Within r2SCAN meta-GGA, a pair made of a fluorine dopant on an oxygen site and a nitrogen dopant on an oxygen site (FO–NO) in A-La2O3 (charge 0, at a 6-fold site of O and a 4-fold site of O, Cs symmetry) is found to have a mean distance from N to 4 La neighbours (for the defect's N) of 2.356 Å, a mean distance from F to 6 La neighbours (for the defect's F) of 2.800 Å and a net spin moment of 0 μB.